Formula & Space group & System & Functional & Result \\
\hline
Ag$_{10}$In$_{3}$SnSb$_{2}$ & #6 & neutral antisite In on the Ag sublattice (site 3 of 10), 32 atoms per supercell, pure elements as reference & PET-OMAD-S (machine-learned potential) & formation energy E$_{f}$ 0.30 eV \\
TiTa$_{4}$Mo$_{5}$ & #123 & vanadium-for-Ti substitution, 1 in every 4 substituted & PET-MAD-S 1.6 (machine-learned potential) & energy of substitution 0.01 eV \\
KOsOBr$_{4}$ & - & Sr-for-K substitution in a sheet, 1 in every 4 substituted & r2SCAN & average DOS within approximately ±0.4 eV of the Fermi level 0.551 states/eV per atom; spin polarization around the Fermi energy -6.75 %; highest spin magnetic moment among all atomic sites 0.129 μ_B \\
Sc3ZrO & Pm-3m & - & vdW-DF3-opt2 & average DOS within approximately ±0.4 eV of the Fermi level 1.280 states/eV per atom \\